DFT results

At the r²SCAN level, Ni₃ReTe₈(0001) (No. 164) shows a work function of 4.6 eV.
According to r²SCAN, TaW₂Al(0 0 1) (No. 129) has a work function of 3.2 eV.
At the r²SCAN level, the (10-10) surface of Hf3SnN2 (P63/mmc) shows a work function of 3.0 eV.
At the r²SCAN level, Fe₃Sn₄(2 0 -1) (No. 12) shows a work function of 4.3 eV.
At the r²SCAN level, the (151) surface of Au5Zn (Cmmm) shows a work function of 5.0 eV.
At the r2SCAN+rVV10 level, Ba₂Ac₂GeSe₂S(0 0 1) (No. 51) shows a work function of 2.3 eV.
At the r²SCAN level, the (01-11) surface of Ni2In3 (P-3m1) (no spin) shows a work function of 4.2 eV.
At the r²SCAN level, Cs₂Nb₃Se₆(0001) (No. 193) shows a work function of 1.3 eV.
At the r²SCAN level, Mn₃Cu(1 0 4) (No. 129) shows a work function of 4.3 eV.
At the r²SCAN level, the (150) surface of Ba2IrAu2 (Cmcm) shows a work function of 2.5 eV.
According to r²SCAN, Ta₄FeSiB₂(2 1 1) (No. 140) has a work function of 4.4 eV.
At the r²SCAN level, TiPdSi(1 1 2) (No. 62) shows a work function of 4.5 eV.
At the r²SCAN level, the (0001) surface of Nb3As2S2 (P63/mmc) shows a work function of 6.0 eV.
At the r²SCAN level, C54 TiGe₂(0 0 1) (No. 70) shows a work function of 4.2 eV.
According to r²SCAN, the (0001) surface of Ti5Ta2Si2N10 (R-3m) has a work function of 5.6 eV.
At the r²SCAN level, the (031) surface of PdAu2 (Immm) shows a work function of 5.2 eV.
According to r²SCAN, WN(3 1 0) (No. 221) has a work function of 4.2 eV. Measurements on WN (phase not stated) find a work function of 5 eV.
At the r²SCAN level, FeAl₂Si(11-20) (No. 194) (spin polarization neglected) shows a work function of 4.6 eV.
At the r²SCAN level, Zr₂CO(0001) (No. 194) shows a work function of 4.2 eV.
According to r²SCAN, AlW₃N₆(11-22) (No. 193) has a work function of 5.9 eV.
According to r²SCAN, Ta₃NbNi₂(0 2 1) (No. 65) (spin polarization neglected) has a work function of 4.1 eV.
According to r²SCAN, PdSn(1 1 1) (No. 62) has a work function of 4.5 eV.
According to r²SCAN, the (21-30) surface of PtGa (P63/mmc) has a work function of 4.5 eV.
According to r²SCAN, the (10-14) surface of TiTa4N5 (R-3m) has a work function of 4.3 eV.